DFT results

| compound | symmetry | system | theory | remark | result |
|---|---|---|---|---|---|
| Cd4As2S(11-20) surface | P3m1, No. 156 | d_slab = 6.7 Å | GGA-PBE | - | electron affinity χ 3.93 eV |
| Hf5C2N3(100) surface | R-3m, No. 166 | d_slab = 8.3 Å | GGA-PBEsol | doubtful: it includes the strain energy of another functional's geometry | surface formation energy 3.92 J/m^2 |
| manganese germanide (Mn3Ge) | Pm-3m, No. 221 | (111) face, d_slab = 6.2 Å | GGA-PBEsol | - | surface formation energy 2.10 J/m^2 |
| HfSSe | P21/m | neutral Se-on-S antisite, 24-atom cell, from the pure elements | PET-OMat-S+D3(BJ) (machine-learned potential) | - | formation energy E_f 0.55 eV |
| Sb2STe2 | R3m, No. 160 | Br replacing S, sublattice concentration 1/7 | SCAN | doubtful: it includes the strain energy of another functional's geometry | substitution energy -0.29 eV |
| CuPt-ordered InGaAs2 | R3m | neutral Ga-on-As antisite (next to 1 Ga and 3 In), 28-atom cell, from the pure elements | GGA-PBEsol | - | formation energy E_f 1.84 eV |
| gallium aluminum phosphide (Ga3Al2P5) | R3m, No. 160 | (11-20) face, d_slab = 7.8 Å | GGA-PBE | - | mean nearest-neighbor separation 2.354 Å; film thickness t from the outermost nuclear positions 6.277 Å; shortest interatomic distance 2.342 Å |
| cobalt platinum silicide (CoPtSi2) | P2_1, No. 4 | (001) face, d_slab = 4.8 Å | GGA-PBEsol | - | work function 5.05 eV |
| PdTeSe | P3m1, No. 156 | I replacing Te, doped with 11.1% iodine | PW91 | - | mean density of states in a window of roughly ±0.4 eV centred on E_F 0.436 states/eV per atom |
| GeI2 | R-3m | sheet, 1 layer | PBE0@PBE | - | electron affinity χ 3.07 eV |
| LiNbSO | Pmm2 | neutral S vacancy, 32-atom cell | GGA-PBE | - | avg. 1NN radial relaxation around the defect (+ outward, − inward) -0.353 Å; greatest distance moved by any host atom 1.305 Å |
| Al4In2Te3Se3 | - | free-standing 2D crystal | HSE06@PBE | - | calculated VBM–CBM gap 2.39 eV |